rhombohedral Bi2Te3 [R-3m], two-dimensional crystal, layer count 2 by PBE+D3(BJ) → energy of cleavage 0.46 J/m^2